Relaxed structures from a DFT study of interstitial C near the interface of SiO2 on 4H-SiC(1-100)

They can include metastable forms and reference structures, such as a clean host or a free molecule. Learned potentials proposed many of the starting structures, and made any amorphous part.

A periodic cell (C81H4O69Si112, charge +2), relaxed in r2SCAN:
266
Lattice="12.3112 0 0 0 10.0772 0 -0.1149 0.7693 25.09" pbc="T T T"
H 3.032 10.022 0.143
Si 7.657 5.173 0.166
Si 4.507 5.266 0.187
C 7.773 7.075 0.195
C 1.495 7.185 0.232
C 4.606 7.159 0.155
Si 10.774 5.157 0.337
Si 1.478 5.301 0.317
C 10.751 7.048 0.37
Si 3.013 2.796 1.106
C 6.093 4.615 1.058
C 9.168 4.554 1.116
Si 6.165 7.721 1.054
Si 3.051 7.762 1.126
C 6.193 9.671 1.112
Si 0.005 2.662 1.152
Si 9.223 2.721 1.21
C -0.001 4.544 1.178
C 3.036 4.674 1.191
Si 9.231 7.758 1.203
Si 12.292 7.768 1.184
C 3.06 9.636 1.171
C 12.257 9.648 1.18
C 9.213 9.664 1.159
Si 6.125 2.858 1.478
Si 1.513 0.199 2.041
Si 4.595 0.198 2
C 1.546 2.092 2.027
C 4.568 2.098 1.96
Si 7.699 0.188 2.082
Si 10.753 0.194 2.094
C 7.66 2.089 2.056
C 10.757 2.089 2.057
Si 9.2 5.227 2.919
Si 6.124 5.263 2.933
C 3.062 7.147 2.91
C 6.157 7.146 2.855
C 9.216 7.12 2.946
C 12.295 7.112 2.938
Si 12.292 5.213 2.954
Si 3.045 5.261 2.957
Si 1.519 2.719 3.819
Si 4.577 2.73 3.845
Si 10.759 2.716 3.833
C 1.52 4.606 3.842
C 4.595 4.614 3.807
C 7.659 4.609 3.804
C 10.737 4.601 3.813
Si 10.762 7.741 3.844
Si 1.518 7.755 3.831
Si 4.598 7.767 3.793
Si 7.685 7.75 3.824
C 1.514 9.644 3.813
C 7.678 9.639 3.827
C 10.748 9.631 3.843
C 4.613 9.656 3.777
Si 7.676 2.728 3.879
Si -0.019 0.193 4.727
Si 3.056 0.19 4.699
Si 6.135 0.194 4.712
Si 9.221 0.189 4.737
C -0.019 2.091 4.703
C 3.053 2.088 4.692
C 6.125 2.092 4.689
C 9.218 2.088 4.712
Si 1.51 5.237 5.627
Si 4.592 5.242 5.606
Si 7.671 5.242 5.609
Si 10.745 5.236 5.607
C 1.518 7.13 5.604
C 4.604 7.137 5.566
C 7.674 7.132 5.586
C 10.753 7.126 5.606
Si -0.028 2.718 6.492
Si 3.049 2.717 6.487
Si 6.132 2.717 6.483
Si 9.219 2.718 6.509
C 3.058 4.606 6.495
C 6.127 4.604 6.466
C 9.212 4.605 6.484
C 12.274 4.605 6.497
Si -0.025 7.752 6.512
Si 3.061 7.752 6.492
Si 6.139 7.757 6.483
Si 9.217 7.754 6.501
C -0.024 9.64 6.493
C 3.057 9.641 6.47
C 6.138 9.644 6.472
C 9.218 9.642 6.497
C 4.594 2.087 7.328
C 1.504 2.089 7.355
C 7.671 2.09 7.354
C 10.757 2.097 7.395
Si 1.513 10.271 7.382
Si 4.595 10.269 7.363
Si 7.678 10.273 7.38
Si 10.758 10.275 7.404
C 6.148 7.127 8.242
Si 3.057 5.232 8.296
Si 6.126 5.235 8.25
Si 9.214 5.238 8.279
Si 12.266 5.235 8.294
C -0.034 7.128 8.287
C 3.066 7.127 8.268
C 9.215 7.131 8.267
Si 1.491 2.707 9.14
Si 4.597 2.713 9.095
Si 7.668 2.717 9.138
C 7.66 4.604 9.102
C 4.601 9.624 9.121
C 7.684 9.642 9.144
Si 10.756 2.723 9.2
C 1.493 4.596 9.153
C 4.611 4.602 9.17
C 10.732 4.613 9.214
Si 4.625 7.74 9.152
Si 1.517 7.752 9.163
Si 7.679 7.757 9.161
Si 10.735 7.757 9.194
C 1.506 9.638 9.154
C 10.759 9.646 9.175
C 3.056 2.055 9.917
C 6.114 2.078 9.964
C 9.201 2.087 10.027
Si 3.064 10.234 10.019
Si 6.132 10.271 10.005
C -0.011 2.106 10.111
Si -0.02 10.279 10.093
Si 9.22 10.281 10.057
Si 1.486 5.242 10.931
Si 7.649 5.242 10.859
C 1.521 7.133 10.934
C 4.666 7.12 10.93
C 7.683 7.14 10.938
Si 4.65 5.226 10.996
Si 10.722 5.265 11.033
C 10.714 7.158 10.996
Si 3.038 2.705 11.623
Si 6.069 2.681 11.727
Si 9.212 2.691 11.809
C 3.036 4.593 11.752
C 9.123 4.568 11.783
Si 3.112 7.703 11.784
Si -0.028 7.771 11.818
Si 6.175 7.807 11.837
C 3.075 9.574 11.798
C 6.14 9.68 11.766
C 9.222 9.699 11.842
Si -0.013 2.761 11.941
C 6.208 4.555 11.864
C -0.043 4.657 11.936
Si 9.177 7.823 11.884
C -0.018 9.633 11.884
C 4.517 2.093 12.597
C 7.606 2.119 12.64
C 1.613 2.053 12.655
C 10.737 2.092 12.725
Si 1.568 10.226 12.698
Si 4.593 10.28 12.662
Si 7.649 10.33 12.686
Si 10.762 10.296 12.801
O 8.698 4.948 13.154
O 3.286 6.927 13.233
O 12.242 7.113 13.317
Si 7.156 4.452 13.537
Si 2.991 5.337 13.466
O 6.38 7.489 13.46
O 8.972 7.561 13.511
Si 0.08 5.516 13.629
H 10.668 2.483 13.75
O 7.307 2.837 13.891
O 2.122 2.527 13.953
Si 3.767 2.772 14.137
H 4.628 9.816 14.064
O 1.562 5.251 14.205
O 1.715 9.716 14.226
O 7.607 9.713 14.196
O 4.007 4.4 14.334
Si 7.65 8.083 14.342
O 10.812 9.821 14.368
O 11.369 5.101 14.806
O 6.649 5.124 14.879
O 4.198 2.059 15.493
O 2.781 7.729 15.729
Si 1.745 8.986 15.666
O 7.637 7.793 15.934
Si 11.175 9.397 15.896
O 0.22 8.501 15.958
O 11.019 3.086 16.438
Si 11.325 4.676 16.367
Si 6.097 5.146 16.396
O 5.059 6.391 16.47
O 9.937 8.669 16.61
O 11.509 0.599 16.808
Si 3.966 7.508 16.825
O 2.262 10.078 16.763
Si 4.193 2.818 16.924
O 5.484 3.763 16.968
O 2.952 3.846 17.084
O 0.442 4.925 17.131
O 10.113 5.428 17.111
O 4.607 9.003 17.109
Si 8.489 8.332 17.241
O 7.403 5.256 17.298
Si 11.692 2.026 17.457
O 0.928 2.416 17.721
Si 3.572 10.132 17.727
Si 1.528 3.92 17.818
O 4.158 1.554 17.946
Si 8.786 5.522 18.027
O 7.739 9.611 17.97
O 3.205 7.082 18.203
O 8.666 7.133 18.359
O 11.014 2.143 18.92
O 8.872 4.363 19.192
O 3.175 9.572 19.206
O 1.806 4.336 19.361
Si 3.307 7.987 19.539
Si 7.995 10.178 19.494
O 9.572 9.778 19.61
O 7.867 1.759 19.811
O 4.801 7.723 20.115
Si 8.569 3.214 20.317
O 11.671 8.13 20.336
Si 11.286 2.14 20.513
O 2.077 7.582 20.491
O 6.997 9.28 20.494
Si 10.667 9.364 20.714
Si 1.19 4.325 20.844
O 0.204 3.057 21.013
Si 6.108 7.99 21.008
O 11.546 10.694 21.024
O 9.908 2.751 21.11
O 0.368 5.714 21.07
Si 0.59 7.321 21.055
O 6.969 6.615 21.174
O 7.807 4.125 21.493
O 2.426 4.143 21.933
O 9.668 8.99 21.937
Si 7.816 5.626 22.142
O 9.232 6.426 22.398
O 5.484 8.141 22.51
O 0.571 7.881 22.571
C 5.52 3.242 22.873
Si 9.367 7.914 23.058
O 2.923 8.877 23.082
Si 2.715 4.515 23.466
Si 4.448 8.741 23.552
Si 1.385 8.763 23.621
O 5.027 10.312 23.628
O 7.28 5.455 23.704
O 0.817 10.304 23.679
O 7.726 0.893 23.79
O 5.84 2.725 23.845
O 4.092 5.407 23.763
O 10.547 0.903 23.873
O 1.452 5.431 23.909
O 7.973 8.28 23.898
H 10.721 5.506 24.019
O 10.627 8.166 24.054
Si 6.288 10.783 24.445
O 2.881 3.264 24.549
Si 12.039 1.051 24.552
Si 9.146 1.218 24.596
O -0.054 2.671 24.759
O 9.04 2.834 24.801

A periodic cell (C81H4O69Si112, charge +2), relaxed in r2SCAN:
266
Lattice="12.3112 0 0 0 10.0772 0 -0.1149 0.7693 25.09" pbc="T T T"
Si 7.639 5.196 0.182
Si 4.499 5.295 0.187
C 7.766 7.091 0.205
C 1.483 7.187 0.239
C 4.596 7.185 0.169
H 3.026 10.03 0.16
Si 10.754 5.157 0.345
Si 1.466 5.3 0.318
C 10.74 7.048 0.375
Si 3.01 2.802 1.114
C 6.075 4.636 1.066
C 9.153 4.556 1.128
Si 3.042 7.77 1.131
Si 6.155 7.751 1.062
C 6.176 9.656 1.149
Si 9.194 2.716 1.216
Si 12.3 2.665 1.155
C 12.295 4.548 1.184
C 3.023 4.684 1.196
Si 9.219 7.77 1.208
Si 12.281 7.772 1.187
C 3.044 9.641 1.188
C 9.2 9.666 1.177
C 12.241 9.651 1.19
Si 6.111 2.798 1.253
Si 1.499 0.205 2.043
Si 4.586 0.204 2.013
C 1.531 2.098 2.032
C 4.557 2.108 1.973
Si 7.676 0.196 2.089
Si 10.734 0.198 2.096
C 7.634 2.098 2.061
C 10.741 2.092 2.061
Si 9.184 5.228 2.919
Si 6.109 5.252 2.908
C 6.147 7.142 2.865
C 12.283 7.115 2.946
C 3.049 7.152 2.921
Si 12.279 5.216 2.954
Si 3.034 5.265 2.955
C 9.205 7.123 2.953
Si 1.51 2.722 3.817
Si 4.573 2.728 3.812
Si 7.652 2.725 3.849
Si 10.743 2.719 3.831
C 1.506 4.609 3.848
C 4.582 4.614 3.807
C 7.643 4.609 3.805
C 10.724 4.604 3.82
Si 10.749 7.746 3.843
Si 1.508 7.759 3.831
Si 4.591 7.768 3.792
Si 7.668 7.754 3.822
C 1.5 9.648 3.822
C 7.667 9.641 3.842
C 4.597 9.657 3.796
C 10.736 9.635 3.852
Si 3.044 0.195 4.701
Si 6.122 0.198 4.712
Si 9.205 0.195 4.737
Si 12.279 0.197 4.726
C 3.045 2.092 4.693
C 6.11 2.094 4.691
C 9.199 2.093 4.714
C 12.279 2.094 4.708
Si 1.499 5.24 5.623
Si 4.582 5.242 5.595
Si 7.658 5.243 5.599
Si 10.733 5.239 5.603
C 1.507 7.133 5.612
C 4.594 7.138 5.575
C 7.664 7.133 5.593
C 10.742 7.128 5.613
Si 3.041 2.719 6.476
Si 6.12 2.719 6.472
Si 9.206 2.72 6.498
Si 12.273 2.719 6.486
C 3.046 4.607 6.499
C 6.115 4.605 6.47
C 9.199 4.607 6.488
C 12.262 4.607 6.503
Si 3.051 7.755 6.49
Si 6.128 7.759 6.48
Si 9.205 7.757 6.497
Si 12.275 7.754 6.509
C 3.045 9.644 6.48
C 6.127 9.646 6.482
C 9.208 9.645 6.505
C 12.277 9.642 6.5
C 4.583 2.09 7.333
C 1.493 2.09 7.358
C 7.66 2.093 7.358
C 10.746 2.098 7.398
Si 1.502 10.272 7.381
Si 4.583 10.271 7.363
Si 7.667 10.276 7.378
Si 10.747 10.276 7.402
Si 6.116 5.24 8.245
C 6.139 7.13 8.248
Si 3.048 5.236 8.29
Si 9.203 5.243 8.271
Si 12.258 5.238 8.288
C 3.057 7.129 8.275
C 9.205 7.133 8.272
C 12.268 7.129 8.293
Si 1.484 2.709 9.132
Si 4.586 2.718 9.091
Si 7.658 2.721 9.13
C 7.65 4.607 9.108
C 4.593 9.629 9.13
Si 10.752 2.723 9.188
C 1.482 4.597 9.158
C 4.602 4.606 9.176
C 10.719 4.612 9.22
Si 4.616 7.745 9.152
Si 1.507 7.753 9.164
Si 7.67 7.762 9.159
Si 10.726 7.757 9.192
C 1.498 9.639 9.161
C 7.676 9.648 9.151
C 10.752 9.646 9.181
C 3.046 2.057 9.925
C 6.106 2.083 9.969
C 9.192 2.089 10.03
Si 3.054 10.237 10.022
Si 6.124 10.275 10.007
C -0.021 2.104 10.115
Si -0.027 10.276 10.096
Si 9.215 10.278 10.058
Si 1.478 5.245 10.929
Si 7.635 5.253 10.854
C 1.512 7.134 10.94
C 4.66 7.128 10.938
C 7.674 7.146 10.942
Si 4.635 5.236 10.995
Si 10.722 5.262 11.026
C 10.703 7.152 11
Si 3.029 2.713 11.625
Si 6.051 2.692 11.717
Si 9.223 2.686 11.793
C 3.025 4.598 11.757
C 9.099 4.569 11.804
Si 3.102 7.707 11.79
Si -0.035 7.767 11.825
Si 6.169 7.812 11.846
C 3.07 9.579 11.804
C 6.136 9.692 11.777
C 9.219 9.699 11.847
Si -0.017 2.762 11.932
C 6.199 4.562 11.873
C -0.054 4.652 11.941
Si 9.17 7.821 11.889
C -0.026 9.629 11.89
C 4.509 2.1 12.604
C 1.607 2.05 12.669
C 7.59 2.125 12.658
C 10.726 2.085 12.731
Si 1.56 10.219 12.711
Si 4.585 10.286 12.672
Si 7.654 10.323 12.698
Si 10.761 10.286 12.814
O 8.7 4.934 13.164
O 3.277 6.934 13.24
O 12.229 7.108 13.323
Si 7.135 4.475 13.54
Si 2.981 5.345 13.472
O 6.378 7.49 13.468
O 8.963 7.551 13.515
Si 0.068 5.512 13.639
H 10.659 2.484 13.754
O 7.348 2.846 13.879
O 2.112 2.526 13.958
Si 3.756 2.782 14.148
H 4.622 9.827 14.075
O 1.552 5.25 14.207
O 1.712 9.706 14.233
O 7.61 9.711 14.206
O 4 4.408 14.334
Si 7.648 8.079 14.359
O 10.809 9.819 14.376
O 11.358 5.088 14.808
O 6.638 5.115 14.891
O 4.2 2.071 15.498
O 2.776 7.726 15.744
Si 1.742 8.983 15.682
O 7.634 7.794 15.946
Si 11.171 9.397 15.912
O 0.216 8.5 15.963
O 11.01 3.084 16.447
Si 11.316 4.674 16.377
Si 6.092 5.154 16.419
O 5.055 6.398 16.469
O 9.93 8.668 16.61
O 11.509 0.603 16.81
Si 3.964 7.514 16.843
O 2.259 10.084 16.765
Si 4.185 2.825 16.938
O 5.478 3.767 16.977
O 2.944 3.853 17.081
O 0.436 4.927 17.129
O 10.103 5.438 17.101
O 4.602 9.012 17.11
O 7.403 5.265 17.302
Si 8.487 8.338 17.261
Si 11.689 2.028 17.471
O 0.927 2.42 17.714
Si 3.565 10.135 17.739
Si 1.522 3.925 17.828
O 4.15 1.559 17.949
Si 8.787 5.524 18.04
O 7.743 9.62 17.976
O 3.217 7.086 18.223
O 8.667 7.135 18.368
O 11.019 2.146 18.931
O 8.882 4.357 19.183
O 3.164 9.576 19.21
O 1.8 4.339 19.365
Si 7.997 10.19 19.508
Si 3.309 7.994 19.563
O 9.574 9.782 19.615
O 7.875 1.771 19.808
O 4.801 7.746 20.137
Si 8.564 3.226 20.334
O 11.671 8.139 20.339
Si 11.284 2.147 20.528
O 2.071 7.586 20.497
O 6.998 9.295 20.495
Si 10.666 9.37 20.727
Si 1.192 4.334 20.857
O 0.206 3.064 21.018
Si 6.105 8.019 21.04
O 11.546 10.702 21.032
O 9.908 2.761 21.117
O 0.362 5.72 21.066
Si 0.584 7.327 21.065
O 6.957 6.64 21.199
O 7.806 4.154 21.48
O 2.429 4.159 21.936
O 9.672 9 21.948
Si 7.816 5.64 22.151
O 9.244 6.437 22.368
O 5.485 8.203 22.531
O 0.567 7.885 22.579
Si 9.371 7.911 23.061
O 2.915 8.888 23.094
O 5.692 3.342 23.415
Si 2.719 4.53 23.474
Si 1.38 8.771 23.63
Si 4.445 8.802 23.577
O 7.317 5.493 23.718
O 0.793 10.306 23.686
O 4.979 10.366 23.678
O 7.696 0.85 23.823
O 4.052 5.471 23.763
O 10.521 0.901 23.887
O 1.427 5.414 23.917
O 7.988 8.264 23.908
H 10.697 5.504 24.027
O 10.632 8.162 24.061
C 5.917 2.818 24.435
Si 6.218 0.872 24.492
Si 12.014 1.051 24.558
Si 9.106 1.205 24.6
O 2.886 3.28 24.558
O -0.072 2.672 24.766
O 9.01 2.828 24.806

A periodic cell (C81H4O69Si112, charge +2), relaxed in r2SCAN:
266
Lattice="12.3112 0 0 0 10.0772 0 -0.1149 0.7693 25.09" pbc="T T T"
Si 7.648 5.179 0.169
Si 4.492 5.277 0.191
C 7.762 7.081 0.195
C 1.482 7.183 0.237
C 4.593 7.165 0.165
H 3.019 10.022 0.15
Si 10.761 5.159 0.344
Si 1.464 5.299 0.324
C 10.74 7.05 0.376
Si 6.156 7.741 1.049
Si 3.006 2.801 1.113
C 6.08 4.618 1.056
C 9.155 4.556 1.123
Si 3.039 7.765 1.132
C 6.173 9.684 1.116
Si 9.21 2.723 1.214
Si 12.304 2.663 1.155
C 12.297 4.545 1.185
C 3.024 4.677 1.197
Si 9.218 7.761 1.206
Si 12.28 7.769 1.19
C 3.046 9.639 1.18
C 12.243 9.649 1.186
C 9.197 9.665 1.167
Si 6.114 2.861 1.484
Si 1.499 0.201 2.046
Si 4.583 0.199 2.01
C 1.536 2.094 2.029
C 4.557 2.101 1.968
Si 7.68 0.191 2.086
Si 10.738 0.195 2.097
C 7.648 2.093 2.064
C 10.744 2.09 2.059
Si 9.189 5.23 2.924
Si 6.113 5.269 2.938
C 12.284 7.114 2.945
C 3.05 7.15 2.916
C 6.146 7.151 2.854
Si 12.28 5.215 2.96
Si 3.032 5.264 2.962
C 9.204 7.123 2.951
Si 1.508 2.722 3.822
Si 10.748 2.719 3.836
C 1.508 4.608 3.848
C 4.584 4.618 3.811
C 7.647 4.613 3.808
C 10.725 4.603 3.819
Si 10.75 7.744 3.848
Si 1.507 7.758 3.837
Si 4.588 7.77 3.796
Si 7.673 7.753 3.827
C 1.502 9.647 3.818
C 7.665 9.642 3.832
C 10.736 9.634 3.848
C 4.6 9.659 3.786
Si 4.567 2.735 3.854
Si 7.665 2.732 3.886
Si 3.043 0.192 4.705
Si 6.123 0.196 4.718
Si 9.208 0.191 4.742
Si 12.28 0.195 4.732
C 3.041 2.09 4.696
C 6.114 2.094 4.696
C 9.207 2.09 4.716
C 12.281 2.093 4.707
Si 1.499 5.24 5.632
Si 4.581 5.246 5.611
Si 7.66 5.246 5.615
Si 10.734 5.239 5.612
C 1.508 7.133 5.61
C 4.594 7.14 5.571
C 7.663 7.135 5.591
C 10.742 7.129 5.611
Si 3.038 2.721 6.493
Si 6.121 2.72 6.489
Si 9.208 2.721 6.514
Si 12.272 2.72 6.496
C 3.047 4.608 6.5
C 6.116 4.607 6.471
C 9.201 4.608 6.489
C 12.263 4.608 6.502
Si 3.051 7.755 6.497
Si 6.128 7.76 6.488
Si 9.206 7.757 6.505
Si 12.276 7.754 6.517
C 3.046 9.644 6.476
C 6.127 9.647 6.478
C 9.207 9.645 6.502
C 12.276 9.643 6.498
C 4.583 2.09 7.333
C 1.492 2.091 7.359
C 7.661 2.092 7.36
C 10.746 2.099 7.399
Si 1.502 10.273 7.387
Si 4.584 10.271 7.369
Si 7.667 10.275 7.386
Si 10.747 10.277 7.409
C 6.138 7.129 8.247
Si 3.047 5.235 8.302
Si 6.116 5.238 8.256
Si 9.203 5.241 8.284
Si 12.255 5.238 8.299
C 3.056 7.129 8.273
C 9.204 7.133 8.272
C 12.267 7.13 8.292
Si 1.481 2.709 9.145
Si 4.587 2.716 9.101
Si 7.658 2.719 9.144
C 7.65 4.606 9.107
C 4.59 9.627 9.127
C 7.674 9.645 9.149
Si 10.746 2.725 9.205
C 1.483 4.599 9.158
C 4.601 4.604 9.175
C 10.722 4.616 9.219
Si 4.615 7.743 9.157
Si 1.507 7.754 9.168
Si 7.669 7.76 9.166
Si 10.725 7.76 9.199
C 1.496 9.641 9.159
C 10.749 9.649 9.18
C 3.045 2.057 9.922
C 6.104 2.08 9.969
C 9.191 2.09 10.032
Si 3.053 10.237 10.024
Si 6.122 10.274 10.01
C -0.021 2.108 10.116
Si -0.03 10.281 10.099
Si 9.21 10.284 10.062
Si 1.476 5.245 10.936
Si 7.639 5.245 10.864
C 1.511 7.136 10.939
C 4.657 7.122 10.935
C 7.673 7.143 10.943
Si 4.64 5.229 11.001
Si 10.712 5.268 11.038
C 10.705 7.16 11.001
Si 3.029 2.708 11.628
Si 6.059 2.684 11.732
Si 9.203 2.693 11.814
C 3.026 4.595 11.756
C 9.114 4.57 11.788
Si 3.103 7.706 11.789
Si -0.037 7.774 11.823
Si 6.165 7.809 11.843
C 3.066 9.576 11.803
C 6.13 9.682 11.772
C 9.212 9.702 11.847
Si -0.022 2.764 11.947
C 6.199 4.558 11.868
C -0.052 4.659 11.94
Si 9.168 7.826 11.889
C -0.028 9.636 11.889
C 4.507 2.095 12.601
C 7.596 2.121 12.644
C 1.604 2.055 12.661
C 10.728 2.094 12.73
Si 1.559 10.228 12.704
Si 4.584 10.282 12.667
Si 7.64 10.333 12.691
Si 10.752 10.298 12.807
O 8.689 4.951 13.158
O 3.277 6.93 13.238
O 12.233 7.115 13.322
Si 7.146 4.455 13.541
Si 2.983 5.339 13.471
O 6.371 7.493 13.466
O 8.963 7.564 13.517
Si 0.072 5.518 13.633
H 10.659 2.486 13.756
O 7.298 2.84 13.896
O 2.115 2.529 13.96
Si 3.759 2.775 14.141
H 4.619 9.819 14.069
O 1.554 5.253 14.209
O 1.708 9.716 14.231
O 7.598 9.717 14.201
O 3.999 4.403 14.338
Si 7.642 8.086 14.348
O 10.805 9.82 14.372
O 11.363 5.102 14.811
O 6.638 5.127 14.881
O 4.197 2.063 15.497
O 2.776 7.73 15.736
Si 1.739 8.986 15.672
O 7.631 7.798 15.94
Si 11.169 9.398 15.9
O 0.215 8.502 15.963
O 11.015 3.091 16.446
Si 11.323 4.681 16.373
Si 6.095 5.149 16.401
O 5.056 6.394 16.478
O 9.931 8.673 16.616
O 11.506 0.604 16.807
Si 3.963 7.511 16.831
O 2.257 10.079 16.768
Si 4.192 2.822 16.928
O 5.483 3.765 16.975
O 2.951 3.851 17.085
O 0.442 4.929 17.135
O 10.116 5.44 17.115
O 4.603 9.006 17.113
Si 8.483 8.335 17.247
O 7.406 5.257 17.293
Si 11.692 2.028 17.46
O 0.928 2.418 17.718
Si 3.568 10.135 17.732
Si 1.528 3.922 17.82
O 4.154 1.558 17.949
Si 8.786 5.525 18.029
O 7.735 9.614 17.978
O 3.204 7.085 18.212
O 8.66 7.135 18.364
O 11.021 2.142 18.925
O 8.877 4.361 19.186
O 3.173 9.576 19.211
O 1.808 4.332 19.364
Si 3.307 7.991 19.547
Si 7.994 10.18 19.502
O 9.571 9.78 19.615
O 7.869 1.762 19.818
O 4.8 7.729 20.124
Si 8.574 3.218 20.319
O 11.67 8.13 20.335
Si 11.29 2.139 20.518
O 2.075 7.586 20.498
O 6.996 9.284 20.503
Si 10.667 9.364 20.718
Si 1.193 4.325 20.848
O 0.21 3.055 21.02
Si 6.106 7.994 21.019
O 11.547 10.694 21.029
O 9.913 2.755 21.112
O 0.369 5.713 21.068
Si 0.587 7.32 21.056
O 6.965 6.619 21.186
O 7.813 4.133 21.487
O 2.432 4.148 21.938
O 9.671 8.991 21.941
Si 7.819 5.626 22.147
O 9.235 6.428 22.398
O 5.478 8.146 22.519
O 0.56 7.874 22.575
O 5.478 3.282 22.777
Si 9.368 7.915 23.063
O 2.909 8.865 23.085
Si 2.711 4.526 23.473
C 5.729 2.598 23.623
Si 4.434 8.734 23.56
Si 1.371 8.758 23.626
O 4.992 10.306 23.645
O 7.288 5.449 23.711
O 0.8 10.3 23.683
O 7.699 0.886 23.805
O 4.066 5.443 23.764
O 10.529 0.907 23.881
O 1.429 5.41 23.922
O 7.977 8.277 23.9
H 10.708 5.505 24.027
O 10.628 8.168 24.06
Si 6.231 0.805 24.453
Si 12.023 1.049 24.556
Si 9.122 1.214 24.601
O 2.909 3.269 24.552
O -0.062 2.67 24.763
O 9.013 2.833 24.806
